Calculated properties

Crystal & Space group & Case & Functional & Remark & Specific surface energy [J m-2] \\
\hline
SnRu5Sc6(001) & Immm & 13.5 Å film & HSE06 & doubtful: it includes the strain energy of another functional's geometry & 2.3 \\
TaCo2Ni & I-4m2 & (100) surface, 3.6 Å film & SevenNet-0 (machine-learned potential) & - & 2.3 \\
MoZrHf(100) & I4mm & 5.0 Å film & HSE06 & doubtful: it includes the strain energy of another functional's geometry & 2.0 \\
Ni2CoB(110) & Cmcm & 10.3 Å film & MACE-MPA-0 (machine-learned potential) & - & 2.7 \\
TbOCl(100) & P4/nmm & 5.8 Å film & PBEsol & - & 0.9 \\
Ir5Ta(010) & Cmmm & 17.4 Å film & HSE03 & doubtful: it includes the strain energy of another functional's geometry & 3.0 \\
Al5Co2Hf(100) & I4/mmm & 3.9 Å film & HSE06 & doubtful: it includes the strain energy of another functional's geometry & 2.3 \\
CdYCsBr6(11-20) & P312 & 3.6 Å film & HSE06 & - & 0.1 \\
MgTe(100) & P4_2/mnm & 3.9 Å film & PBEsol & - & 0.3 \\
NiCoMn2(100) & I-4m2 & 3.5 Å film & PBEsol & - & 2.8 \\
MoV5(100) & C2/m & 11.0 Å film & optB88-vdW & doubtful: it includes the strain energy of another functional's geometry & 2.9 \\
CrSc2C2(001) & C2/m & 22.0 Å film & MACE-MPA-0 (machine-learned potential) & - & 2.1 \\
InAg4(10-11) & R-3m & 7.7 Å film & PET-OMat-S (machine-learned potential) & - & 0.6 \\
RuTa2Sc(010) & Immm & 9.0 Å film & HSE06 & doubtful: it includes the strain energy of another functional's geometry & 2.2 \\
ZnCoRhTa(100) & I-4m2 & 4.0 Å film & HSE12+SOC & doubtful: it includes the strain energy of another functional's geometry & 2.4 \\
β-HCoO2(10-10) & - & 5.8 Å film & r²SCAN+rVV10 & - & 3.0 \\
Ti3VFe4 & P4/mmm & (110) surface, 8.2 Å film & MACE-MPA-0 (machine-learned potential) & - & 2.4 \\
TaCsSBr4(100) & C2 & 11.3 Å film & r2SCAN & doubtful: it includes the strain energy of another functional's geometry & 0.0 \\
Al4PAs2Sb(100) & I-42m & 11.5 Å film & HSE06 & - & 1.2 \\
CoTi5(10-10) & P6_3/mmc & 4.7 Å film & HSE06 & doubtful: it includes the strain energy of another functional's geometry & 1.8 \\
WCo3Al2 & P4/mmm & (110) surface, 3.9 Å film & optPBE-vdW & doubtful: it includes the strain energy of another functional's geometry & 2.5 \\
Cu2YbSi2(100) & I4/mmm & 3.9 Å film & LDA & doubtful: it includes the strain energy of another functional's geometry & 1.5 \\
PdTa5(010) & Cmmm & 13.5 Å film & EAM (force field) & - & 2.2 \\
TiIr2Ga & I4/mmm & (100) surface, 4.1 Å film & r2SCAN & - & 2.4 \\
Pd2PtFe3(110) & Pmmm & 8.7 Å film & r2SCAN & doubtful: it includes the strain energy of another functional's geometry & 1.8 \\
Bi2S3(0001) & R-3c & 6.2 Å film & SevenNet-l3i5 (machine-learned potential) & - & 0.3 \\
Al3Cu2Rh(11-20) & P-3m1 & 8.4 Å film & r2SCAN & - & 1.4 \\
Ga2Mg(110) & I4/mmm & 4.3 Å film & r²SCAN+SOC & - & 0.6 \\
Ga2In3AsSb4(100) & Imm2 & 4.4 Å film & BEEF-vdW & doubtful: it includes the strain energy of another functional's geometry & 0.4 \\
Sn2Pd4Mg(0001) & R-3m & 21.7 Å film & r²SCAN+SOC & - & 0.7 \\
ZrGeO4 & I41/a & (101) surface, 13.3 Å film & PBEsol & - & 1.6 \\
InCuAgAu(11-20) & P3m1 & 8.9 Å film & r²SCAN+SOC & doubtful: it includes the strain energy of another functional's geometry & 0.6 \\